Simulation summary

## Ag3 Au1 Sn4 in No. 64
rMS-RPBEl results
remark: doubtful: it includes the strain energy of another functional's geometry
energy of mixing ΔE_mix (reference states: AuSn and AgSn, both in space group P63/mmc): -5.590 meV/atom